DFT-r2SCAN run on Sc2TiN3 (No. 164) finished: magnetic moment = 0.0 μB per atom
r²SCAN+rVV10 run on LaGaTe2 (No. 166) finished: magnetic moment = 0.0 μB per atom
DFT-r2SCAN run on TiCr2Ni9 (I4/mmm) finished: magnetic moment = 0.0 μB per atom
DFT-r2SCAN run on BaLa2H7 (No. 139) finished: magnetic moment = 0.0 μB per atom
DFT-r2SCAN run on FePd10B3 (No. 225) finished: magnetic moment = 0.0 μB per atom
DFT-r2SCAN run on CaPt6Ga4 (P-6m2) finished: magnetic moment = 0.0 μB per atom
DFT-r2SCAN run on LiCo5S8 (No. 216) finished: magnetic moment = 0.1 μB per atom
r²SCAN+U run on Sr2CuFeSn2O6 (No. 30) finished: magnetic moment = 0.0 μB per atom